First-principles data

NbWC (space group P3m1, trigonal) | PET-MAD-S 1.6 (machine-learned potential) | lowest zone-center optical phonon frequency (negative if imaginary) 127.3 cm⁻¹
Hf2Pt3Al (space group R-3m, rhombohedral) | WC | electronic DOS in a window of about ±0.2 eV centered on the Fermi energy 0.904 states/eV per atom
ZrMoSe3Te (space group P3m1, trigonal) | HSE03 | electronic DOS in a window of about ±0.2 eV centered on the Fermi energy 0.292 states/eV per atom
Cu2HgSiSe2S2 (space group Fmm2, orthorhombic) | PBEsol+D3 | cell volume per atom 20.3 Å3/atom
Cu2In (space group Fd-3m, cubic) | DFT (LDA) (remark: doubtful: the average over energy may be far from the value at the Fermi level itself, and can even change the other way) | electronic DOS in a window of about ±0.2 eV centered on the Fermi energy 0.225 states/eV per atom
ordered BaMg0.5Cd0.5ZnSe3 (space group C2/m, monoclinic), +1.6% biaxial strain parallel to (010), zero out-of-plane strain | DFT (LDA) | calculated band gap Eg 1.70 eV
InGa3Al2N6 (space group P3m1, trigonal) | DFT (PBEsol) | cell volume per atom 11.7 Å3/atom
Y2CS (space group R3m) | DFT (LDA) (remark: doubtful: it includes the strain energy of another functional's geometry) | ΔEf -1.33 eV/atom
Mg4PdSn (space group I422, tetragonal) | PET-OMat-S (machine-learned potential) | elastic tensor component C44 16.20 GPa | Poisson's ratio (Voigt–Reuss–Hill average) 0.373 | longitudinal sound velocity vl (polycrystalline) 4.296 km/s | transverse acoustic velocity vT in polycrystalline form 1.933 km/s | ΘD (elastic) 233.6 K
Hf3ZrSe5Te3 (space group P3m1), on the lattice of Hf3TiSe5Te3 | hybrid DFT (HSE06) | calculated band gap Eg 0.00 eV
Mg2ScTaO6 (space group R3, rhombohedral) | DFT (PBEsol) | ΔEf -3.06 eV/atom
Gd3AlC (space group Pm-3m) | r²SCAN-L | cell volume per atom 23.9 Å3/atom